Computed values

According to DFT-PBEsol, AlC2Cr2Ti (space group P6_3/mmc) (uniaxially strained by -1% along [0001]) has a strain averaged over the two transverse directions of 0.329 %. At the DFT-HSE06 level, a 2D slab of Cd2SeTe shows a theoretical energy band gap of 0.00 eV. At the DFT-PBEsol level, MgPb2Se3 (space group Immm) shows a theoretical energy band gap of 0.47 eV. According to DFT-PBEsol, Hf3NiPt2Si3 (space group P3m1) has a low-frequency dielectric constant of 21.0.